* PdNiGeSi (space group Pmn21), +0.75% shear strain between [100] and [010]: PET-MAD-S 1.6 (machine-learned potential) elastic strain energy 0.188 meV atom⁻¹, shear stress σ_s 0.595 GPa
* MoTeSe (space group R3m, No. 160), +3% biaxial strain in the (0001) plane: optB88-vdW elastic strain energy 21.31 meV atom⁻¹, half-trace of the in-plane stress tensor (compression negative) 4.546 GPa